First-principles data

Calculations on the gas-phase reaction P(NEt2)3 → PH(NEt2)2 + EtN=CHMe with transition-state theory on PBE0-D3(BJ) (remark: not checked against measurements) yield a log10 of the high-pressure rate constant in s⁻¹ (200 °C) of -13.8, a log10 of the high-pressure rate constant in s⁻¹ (300 °C) of -9.0 and a log10 of the high-pressure rate constant in s⁻¹ (400 °C) of -5.6.
With ωB97M-V/SMD//B3LYP-D4, we obtain for the second intermediate in the aqueous cleavage of the Ge-N bond of Ge(OH)3-NHGeH3 (a cluster model of germanium oxynitride) by F⁻ (3 further explicit waters, etchant at 1 mol/L, associative path; at this point: adduct) a Ge-N Wiberg bond order (bond to the leaving group) of 0.51, an intrinsic atomic orbital charge on the central Ge of 1.73 e, an intrinsic atomic orbital charge on the leaving N of -0.88 e and a Ge-F Wiberg bond order (new bond) of 0.48.
Calculations on CH3C(CH2)OH on the mixed aluminum/cobalt-terminated CoAl (110) surface with rev-vdW-DF2 yield a shortest bond from adsorbate C to surface Co of 1.98 Å, a shortest bond from adsorbate C to surface Al of 2.29 Å, a shortest bond from adsorbate H to surface Co of 1.74 Å, a shortest bond from adsorbate O to surface Al of 2.05 Å, a C-H bond length within the adsorbate of 1.18 Å and a longest C-C bond length within the adsorbate of 1.50 Å.
With RPBE ΔSCF on r2SCAN+rVV10 geometries, we obtain for a C atom (in CO; bonded to O, and to 3 Cu of the surface) of the adsorbed product of the step Mo(CO)6 → Mo(CO)5* + CO* on uncovered (111) face of copper (adsorbed at an areal density of 1.14/nm²) (remark: not checked against measurements; the product may have lower forms) a core-level C 1s binding-energy shift (relative to C bonded to O and Mo in gaseous hexacarbonylmolybdenum, after adding the adsorbate-free surface's work function) of -2.93 eV.
With HSE06-D3(BJ)//r2SCAN+rVV10, we obtain for the reaction O-H* + MoCl5 → O-MoCl4* + HCl at a full inhibitor layer of methanesulfonic acid (bound by MeSO3H + OH* → CH3SO3* + H2O; 3.4 per nm²), less one molecule per cell, on amorphous SiO2 with 4.1 OH/nm² (simulation cell cross-section 1.45 nm²) (remark: not checked against measurements; one patch of a glass that a learned potential made; the separated products may be too high; the slab has a lower form) a reaction energy (from the separated reactants to the separated products) of 0.14 eV.
With HSE06 ΔSCF on r2SCAN geometries, we obtain for an In atom (neighbours O at 2.05, 2.07, 2.07 and 2.10 Å; nearest metal Ga at 2.98 Å; 2.12 Å from the defect) at an O vacancy (charge +2; the missing O was bonded to 4 In; nearest metals In at 2.1 Å, In at 2.2 Å, In at 2.6 Å, In at 2.9 Å and In at 3.5 Å) in amorphous multicomponent oxide with In, Ga and Zn cations in a mole ratio of 2:1:1 (remark: not checked against measurements; a learned potential made the glass; without the cell's charged background, about 0.2 eV higher per unit of positive charge) a core-level In 3d binding-energy shift (relative to its element's mean in the defect-free film) of 0.31 eV.
Calculations on Co(CH3NC(CH3)NCH2)(Me-amd) adsorbed on Co/Si-terminated CoSi(100) (Me-amd: N,N'-dimethylacetamidinate) with r2SCAN+rVV10//rev-vdW-DF2 (remark: the same calculation in rev-vdW-DF2 missed its lab check; some starts fell apart, so it may be short-lived; the slab's lower magnetic state isn't used) yield a formation energy (against Co(s), CH4(g), NH3(g) and H2(g)) of 7.26 eV.
Calculations on the decomposition of adsorbed BHN(C(CH3)(NCH3))(CH3) to adsorbed BN(C(CH3)(NCH3))(CH3) and adsorbed H over Ru(0001) with harmonic transition-state theory on optB88-vdW//rev-vdW-DF2 (remark: the same calculation in rev-vdW-DF2 missed its lab check on barriers) yield a log10 of the forward rate constant in s⁻¹ (200 °C) of 11.5, a log10 of the forward rate constant in s⁻¹ (300 °C) of 11.8, a log10 of the forward rate constant in s⁻¹ (400 °C) of 12.1 and a log10 of the backward rate constant in s⁻¹ (300 °C, per site at unit coverages) of 9.7.
With r2SCAN+rVV10, we obtain for an isolated slab with 6 metal-atom layers built from bulk P42/nmc HfO2 in the (001) orientation (Miller indices referred to a 3.6 × 3.6 × 5.2 Å cell, under +1.5% biaxial strain, clean surfaces) (remark: not checked against measurements; it may have no barrier to the lower form; only metastable) a mean bond length of O bound to 2 cations (at the surface) of 2.01 Å, a mean Bader charge of O bound to 2 cations (at the surface) of -1.27 e, a mean bond length of O bound to 3 cations (at the surface) of 2.08 Å and a mean Bader charge of O bound to 3 cations (at the surface) of -1.31 e.
With r2SCAN+rVV10, we obtain for a C atom (bonded to 3 H and Zn) of intact adsorbed ZnMe2 on bare amorphous InGaZnO4 (coverage 0.86 per nm²) (remark: one small patch, and a learned potential made the glass; at best metastable, as a reacted form is lower) a bond length C-H of 1.09 Å, a bond length C-Zn of 1.93 Å and a height above the adsorbate-free surface's top heavy atom of 1.2 Å.
Calculations on Mo_Al in Al7BN8 (#8) (chemically ordered alloy, 4b position with a first shell of 4 N at a mean radius of 1.90 Å, each μ fixed at its elemental-phase value) with HSE06 (remark: a hybrid suits this metal reservoir poorly; not checked against measurements) yield a formation energy with Fermi level at valence band top (charge -1) of 8.78 eV, a formation energy with Fermi level at valence band top (charge -2) of 12.82 eV and a formation energy with Fermi level at valence band top (charge -3) of 17.82 eV.
With r2SCAN-D4//ωB97X-D3(BJ), we obtain for the CO⁺ + SnF4 + 2e⁻ fragmentation channel of gas-phase SnF4(CO) under electron impact (remark: not checked against measurements) a thermochemical threshold energy at 0 K of 14.12 eV.
Calculations on the reaction SiBr3Cl* → SiBr3* + Cl* on Si-terminated NbSi2(10-12) with rev-vdW-DF2 (remark: not checked against measurements) yield a reaction energy (each species adsorbed separately) of -1.40 eV.
Calculations on tricarbonyl(trimethylenemethane)ruthenium adsorbed on a full inhibitor layer of 3-hexyne (bound by hexyne + H* → C6H11*; 3.0 per nm²), less one molecule per cell, on hydroxylated monoclinic ZrO2(-111), with 4.5 bridging OH per nm² (1.33 nm² cell) with r2SCAN+rVV10 (remark: the reference layer relaxed to a lower form) yield a shortest distance from the molecule's O to the surface's Zr of 2.72 Å, a height of the precursor's Ru above the undisturbed layer's top heavy atom of -0.7 Å and a net Bader charge of the adsorbed molecule of -0.03 e.
Calculations on P on Si's site next to a vacancy of Si in 4H-SiC (P63mc) (4H polytype, charge 0, spin 3/2, on the hexagonal site of Si and the quasi-cubic site of Si, about Cs symmetry, nucleus: C with 3 Si at 1.83 to 1.84 Å, with the most spin) with DD-PBE0 on HSE06 geometries yield an isotropic ¹³C hyperfine coupling a of 38.1 MHz, an axial ¹³C hyperfine coupling b (A∥ = a + 2b) of 19.2 MHz and a net spin on the atom (in its Voronoi cell) of 0.671 electrons.
With r2SCAN on r2SCAN+rVV10 geometries, we obtain for a vacancy of O at the 180° domain wall on (010) in polar orthorhombic (Pca21) Hf0.5Zr0.5O2 (with the tetragonal pattern reversed and the polar layers in register, which is locally Pbca, cations ordered in planes that alternate along c, at +1% biaxial strain across the polar axis, charge 0, defect at (0.25, 0.25, 0.25) of the non-polar parent's cell, 4-fold O site, one defect per 53 Å² of wall, wall moving with oxygen crossing the cation plane) (remark: not checked against measurements) a barrier for the wall to step through the defect (easier direction) of 0.856 eV, a barrier for the wall to step through the defect (harder direction) of 0.866 eV, a highest overall climb for the wall to pass the defect (easier direction) of 0.856 eV, a highest overall climb for the wall to pass the defect (harder direction) of 0.866 eV and a barrier for the same area of wall without the defect of 0.820 eV.
Calculations on an O atom (neighbours Ga at 1.83 Å (which has 5 O), Ga at 1.86 Å (4 O), In at 2.37 Å (3 O); 3.74 Å from the defect) at an O vacancy holding one H (charge -1; as H on metal; the missing O was bonded to 1 In and 3 Ga; nearest metals In at 2.0 Å, Ga at 2.1 Å, Ga at 2.2 Å, Ga at 2.4 Å and Ga at 3.2 Å) in amorphous In-Ga oxide (In:Ga = 1:2) with LAK ΔSCF on r2SCAN geometries (remark: not checked against measurements; a learned potential made the glass; metals trap two of the electrons, and in HSE06 such forms are almost never as stable as charge +1; without the cell's charged background, about 0.2 eV higher per unit of positive charge) yield a core-level O 1s binding-energy shift (relative to its element's mean in the defect-free film) of -0.33 eV.
Calculations on the gas-phase ion-pair formation e⁻ + SiH2ClI → SiH2Cl⁺ + I⁻ + e⁻ with r2SCAN-D4//ωB97X-D3(BJ) (remark: not checked against measurements) yield a thermochemical threshold energy at 0 K of 8.10 eV.
With ωB97M-V//ωB97X-D3(BJ), we obtain for gas-phase SiF3⁺ production via e⁻ + SiF3(O2CH) → SiF3⁺ + O2CH + 2e⁻ (remark: not checked against measurements) a thermochemical threshold energy at 0 K of 14.51 eV.
Calculations on Me2AlCl adsorbed on the Si(100)-(2×1) surface with each dimer atom capped by one Cl (adsorbed without dissociation, 0.85/nm²) with HSE06-D3//r2SCAN+rVV10 (remark: not checked against measurements; at best metastable, as a reacted form is lower in r2SCAN+rVV10) yield an adsorption energy (against half a free [AlMe2Cl]2 molecule) of 0.24 eV.
With CCSD(T) with measured sublimation enthalpies and rev-vdW-DF2's formation energy of the solid, we obtain for the reaction Ti(N(CH3)2)3Cp(g) + 2 SiH2Cl2(g) → TiSi2(s) + CpH(g) + 3 CH3NCH2(g) + H2(g) + 4 HCl(g) a reaction enthalpy at 298 K of 6.45 eV.
With transition-state theory on optB88-vdW//r2SCAN+rVV10, we obtain for Mo(CO)6 adsorbed on a full inhibitor layer of aniline (bound by aniline → C6H6N* + ½ H2; 2.6 per nm²) on bare Mo(110) (1.54 nm² cell, gas at 10 Pa) (remark: not checked against measurements; with estimated vibrations) a log10 of the equilibrium fractional coverage by the intact molecule, ignoring reactions (250 °C) of -7.6.
Calculations on the ligand transfer F* + Hhfac → hfac* + HF, which hands hfac to a top Al atom (originally bonded to 5 F) on amorphous AlF3 (1.39 nm² cell) with transition-state theory on RPBE//r2SCAN+rVV10 (remark: r2SCAN+rVV10 missed its lab check on barriers; a higher saddle may lie on the way; a lower path may exist; one site of one small amorphous model; the barrier may be largely the molecule's release from another site; the products lie above the transition state) yield a log10 of the rate constant of crossing the barrier in s⁻¹ (from the adsorbed state, 150 °C) of -5.9, a log10 of the rate constant of crossing the barrier in s⁻¹ (from the adsorbed state, 250 °C) of -2.1 and a log10 of the rate constant of crossing the barrier in s⁻¹ (from the adsorbed state, 350 °C) of 0.4.
With PBEsol on rescaled r2SCAN geometries (VASP), we obtain for Ti on In's site at the intrinsic stacking fault on (111) in InAs (F-43m) (charge +1) (remark: not checked against measurements; uncertain by about 0.005 eV from the potential step across the fault) a segregation energy (on the site nearest the fault plane, negative if bound, from the side of the polar fault on which the guest's energy is lower) of -0.066 eV.
Calculations on H interstitial in an Ru(0001)/amorphous HfO2/Ru(0001) stack (interface 1, 3.2 Å on the electrode side, density per area 10.5×10¹³ cm⁻²) with r2SCAN (remark: one site in one model; not checked against measurements) yield a formation energy at the electrode's Fermi level (against H2 molecules) of 0.26 eV.
With r2SCAN, we obtain for interstitial H in amorphous In-Zn-O with an In/Zn atomic ratio of 5/1 (28 sampled electron trap sites, EF at the CBM) (remark: a learned potential made the glass) a share of sites whose stable charge is +1 of 100 %.
With PBEsol + Boltzmann transport with a constant mean free path, we obtain for ZrTiTe4 (P2/m) (r2SCAN structure, axes b < c < a) (remark: not checked against measurements; without dispersion, so weakly bound layers or chains may lie too far apart) a transverse orbital magnetoresistance Δρ/ρ (averaged over three axes, with field times mean free path at 100 T nm) of 5.0 %, a transverse orbital magnetoresistance Δρ/ρ (averaged over three axes, with field times mean free path at 1000 T nm) of 110 %, a longitudinal orbital magnetoresistance Δρ/ρ (averaged over three axes, with field times mean free path at 100 T nm) of 1.6 % and a longitudinal orbital magnetoresistance Δρ/ρ (averaged over three axes, with field times mean free path at 1000 T nm) of 20 %.
With optB88-vdW//rev-vdW-DF2, we obtain for RhH(PF3)2 adsorbed on Rh(111) (remark: the same calculation in rev-vdW-DF2 missed its lab check; a bond is so stretched that an adsorbate may be little more than its pieces; a ligand is bound by another atom than usual) a formation energy (against Rh(s), HF(g), PH3(g) and H2(g)) of -5.66 eV.
Calculations on wurtzite Al0.67Sc0.33N with Zn on 4.17% of the cation sites and Si on 4.17% of the cation sites (stress-free, one quasi-random Al28Sc16Si2Zn2N48 cell) with r2SCAN yield a longitudinal sound speed along c at open circuit of 8.66 km/s.
Calculations on the surface reaction CH2CHCCH* → CH2CHCC* + H* on the Si-terminated PtSi(011) surface (axes b < a < c) with harmonic transition-state theory on RPBE//rev-vdW-DF2 yield a log10 of the forward rate constant in s⁻¹ (200 °C) of -8.5, a log10 of the forward rate constant in s⁻¹ (300 °C) of -4.7, a log10 of the forward rate constant in s⁻¹ (400 °C) of -2.0 and a log10 of the reaction probability per collision from the gas (300 °C) of -5.4.
With RPBE on rescaled PBEsol geometries, we obtain for the (4 3 -1) surface of MoSi2 (C11b structure, unreconstructed, vicinal to (110), lowest-energy edge termination in PBEsol at midway chemical potentials, whose least coordinated atom is Si with 5 neighbours, stoichiometric) (remark: not checked against measurements) a surface energy of 2.09 J/m2.
Calculations on Ca substituting for Zn at the I1 intrinsic stacking fault on (0001) in ZnO (#186) (in the q = 0 charge state) with HSE06 on r2SCAN geometries (remark: not checked against measurements) yield a segregation energy (on the site nearest the fault plane, negative if bound) of -0.021 eV.